DFT results

[rev-vdW-DF2] bare wurtzite ZnO(10-10), ordered monolayer of the sulfonic acid C10H5F17O3S (R-SO3H → RSO3* + H*, R = 1H,1H,2H,2H-perfluorodecyl, H* on a surface anion), 2.39 molecules per nm², 2 per cell: number of gauche defects in the tails = 0 per cell, average number of bonds formed with the substrate = 2 per molecule, mean bond length between adsorbate O and surface Zn = 2.03 angstrom
[rev-vdW-DF2] adsorbate-free α-Al2O3(1-102), ordered monolayer of the amine C12H27N (R-NH2 → RNH2*, R = dodecyl), 4.11 molecules/nm², 1 per cell: number of gauche defects in the tails = 0 per cell, average number of bonds formed with the substrate = 1 per molecule, N(molecule)–Al(surface) bond length = 2.02 angstrom
[rev-vdW-DF2] clean rhodium (111) surface, ordered monolayer of the alcohol C12H26O (R-OH → RO* + ½ H2, R = dodecyl), 5.36 molecules/nm², 1 per cell: number of gauche defects in the tails = 0 per cell, average number of bonds formed with the substrate = 2 per molecule, mean bond length between adsorbate O and surface Rh = 2.12 angstrom
[rev-vdW-DF2] clean rhenium (0001) surface, ordered monolayer of the phosphonic acid C12H27O3P (R-PO(OH)2 → RPO3H* + ½ H2, R = dodecyl), 5.08 molecules/nm², 1 per cell: number of gauche defects in the tails = 0 per cell, average number of bonds formed with the substrate = 3 per molecule, mean bond length between adsorbate O and surface Re = 2.28 angstrom